DFT results

With ωB97M(2)//PBE0-D3(BJ), we obtain for the gas-phase reaction Ag(hfac)(NCMe) → Ag(hfac) + MeCN (NCMe: acetonitrile, hfac: hexafluoroacetylacetonato) (remark: not checked against measurements) a bond dissociation enthalpy at 298 K of 99.7 kJ/mol. With ωB97M-V//PBE0-D3(BJ), we obtain for the gas-phase reaction PH3 → PH2 + H a bond dissociation enthalpy at 298 K of 346.8 kJ/mol, a Gibbs free energy change of the reaction at 298 K and 1 bar of 312 kJ/mol, a Gibbs free energy change of the reaction at 500 K and 1 bar of 287 kJ/mol and a Gibbs free energy change of the reaction at 700 K and 1 bar of 262 kJ/mol. With PBE0-D3(BJ), we obtain for the gas-phase reaction ZrCl2(NH2)2 → ZrCl(NH2)2 + Cl (remark: not checked against measurements) a bond dissociation enthalpy at 298 K of 490.0 kJ/mol and a ΔrS(298 K, 1 bar) of 130 J/(mol K). Calculations on the gas-phase reaction IrF → Ir + F with PBE0-D3(BJ) (remark: not checked against measurements; spin-orbit coupling is treated only roughly) yield a bond dissociation enthalpy at 298 K of 367.7 kJ/mol and a ΔrS(298 K, 1 bar) of 106 J/(mol K). Calculations on the gas-phase reaction FeCpI(CO)2 → FeCpI(CO) + CO with ωB97M(2)//PBE0-D3(BJ) (remark: this method missed its lab check; far from the other functionals; a ground state's spin is unsure) yield a bond dissociation enthalpy at 298 K of 253.1 kJ/mol. With r2SCAN-D4//PBE0-D3(BJ), we obtain for the gas-phase reaction Nb(OMe)5 → Nb(OMe)4 + OMe (remark: not checked against measurements) a bond dissociation enthalpy at 298 K of 370.0 kJ/mol. With PBE0-D3(BJ), we obtain for the gas-phase reaction YCl3(CO) → YCl3 + CO (remark: not checked against measurements) a bond dissociation enthalpy at 298 K of 59.2 kJ/mol and a ΔrS(298 K, 1 bar) of 127 J/(mol K). With ωB97M-V//PBE0-D3(BJ), we obtain for the gas-phase reaction SnF4(NMe3) → SnF4 + NMe3 (remark: not checked against measurements) a bond dissociation enthalpy at 298 K of 141.3 kJ/mol, a Gibbs free energy change of the reaction at 298 K and 1 bar of 91 kJ/mol, a Gibbs free energy change of the reaction at 500 K and 1 bar of 56 kJ/mol and a Gibbs free energy change of the reaction at 700 K and 1 bar of 21 kJ/mol. Calculations on the gas-phase reaction VH4 → VH3 + H with CCSD(T)//PBE0-D3(BJ) (remark: not checked against measurements; a large T1 diagnostic) yield a bond dissociation enthalpy at 298 K of 178.0 kJ/mol. Calculations on the gas-phase reaction SnH3(CF3) → SnH2(CF3) + H with CCSD(T)//PBE0-D3(BJ) yield a bond dissociation enthalpy at 298 K of 321.1 kJ/mol. With ωB97M(2)//PBE0-D3(BJ), we obtain for the gas-phase reaction Se(iPr)2 → Se(iPr) + iPr a bond dissociation enthalpy at 298 K of 272.5 kJ/mol. With PBE0-D3(BJ), we obtain for the gas-phase reaction Si(nBu)(OMe)3 → Si(OMe)3 + nBu a bond dissociation enthalpy at 298 K of 374.6 kJ/mol and a ΔrS(298 K, 1 bar) of 203 J/(mol K). With r2SCAN-D4//PBE0-D3(BJ), we obtain for the gas-phase reaction BH2(CF3) → BH2 + CF3 (remark: not checked against measurements) a bond dissociation enthalpy at 298 K of 399.7 kJ/mol. With CCSD(T)//PBE0-D3(BJ), we obtain for the gas-phase reaction MoF2Cl3 → MoFCl3 + F a bond dissociation enthalpy at 298 K of 335.4 kJ/mol. Calculations on the gas-phase reaction TiF(OMe)3 → TiF(OMe)2 + OMe with CCSD(T)//PBE0-D3(BJ) (remark: not checked against measurements) yield a bond dissociation enthalpy at 298 K of 403.7 kJ/mol. With ωB97M(2)//PBE0-D3(BJ), we obtain for the gas-phase reaction GaCl2(NiPr2) → GaCl2 + NiPr2 (remark: not checked against measurements) a bond dissociation enthalpy at 298 K of 317.8 kJ/mol. With PBE0-D3(BJ), we obtain for the gas-phase reaction Sn(OEt)2 → Sn(OEt) + OEt (remark: not checked against measurements) a bond dissociation enthalpy at 298 K of 324.1 kJ/mol and a ΔrS(298 K, 1 bar) of 188 J/(mol K). Calculations on the gas-phase reaction Co(iPr-amd)2 → Co(iPr-amd) + iPr-amd (iPr-amd: N,N'-diisopropylacetamidinato) with PBE0-D3(BJ) (remark: not checked against measurements) yield a bond dissociation enthalpy at 298 K of 408.5 kJ/mol and a ΔrS(298 K, 1 bar) of 202 J/(mol K). Calculations on the gas-phase reaction Mn(thd)2 → Mn(thd) + thd (thd: 2,2,6,6-tetramethyl-3,5-heptanedionato) with ωB97M-V//PBE0-D3(BJ) (remark: not checked against measurements) yield a bond dissociation enthalpy at 298 K of 459.4 kJ/mol, a Gibbs free energy change of the reaction at 298 K and 1 bar of 392 kJ/mol, a Gibbs free energy change of the reaction at 500 K and 1 bar of 344 kJ/mol and a Gibbs free energy change of the reaction at 700 K and 1 bar of 296 kJ/mol. With r2SCAN-D4//PBE0-D3(BJ), we obtain for the gas-phase reaction ZnCl(OSiH3) → Zn(OSiH3) + Cl a bond dissociation enthalpy at 298 K of 431.3 kJ/mol. With r2SCAN-D4//PBE0-D3(BJ), we obtain for the gas-phase reaction SiCl3(NCO) → SiCl3 + NCO (remark: not checked against measurements) a bond dissociation enthalpy at 298 K of 469.4 kJ/mol. Calculations on the gas-phase reaction AlEt3(PMe3) → AlEt3 + PMe3 with r2SCAN-D4//PBE0-D3(BJ) (remark: this method missed its lab check) yield a bond dissociation enthalpy at 298 K of 100.1 kJ/mol. With ωB97M(2)//PBE0-D3(BJ), we obtain for the gas-phase reaction Sc(iBu)3 → Sc(iBu)2 + iBu (remark: not checked against measurements) a bond dissociation enthalpy at 298 K of 299.1 kJ/mol. Calculations on the gas-phase reaction La(OSiMe3)3 → La(OSiMe3)2 + OSiMe3 with PBE0-D3(BJ) (remark: not checked against measurements) yield a bond dissociation enthalpy at 298 K of 513.4 kJ/mol and a ΔrS(298 K, 1 bar) of 195 J/(mol K).